Tl2BaCu2Se5 (P2221) by PBEsol with ACBN0's U's => DFT+U band gap with Hubbard U values from ACBN0 0.07 eV